Calculated properties

| Formula | Symmetry | Theory | Conduction-band effective mass [mₑ] |
|---|---|---|---|
| AgHfO(PO4) | C2/c | r²SCAN | 0.54 |